First-principles data

[r2SCAN+D3(BJ)] MgAuSb (110) (No. 216), 13.7 Å film: electronic DOS in a window of about ±0.2 eV centered on the Fermi energy = 0.157 states/eV per atom
[MS-PBEl] L12 TiPd₃ (No. 221), substitutional W on the Ti site (WTi), 1 in 8 (remark: doubtful: it includes the strain energy of another functional's geometry): energy of substitution = 3.5 eV
[DFT (PBEsol)] Ag₃VS₃Se (No. 160): length of lattice vector a = 8.454 Å, lattice parameter c = 9.954 Å
[r2SCAN meta-GGA] AuCu₂ (No. 141): electronic DOS in a window of about ±0.4 eV centered on the Fermi energy = 0.271 states/eV per atom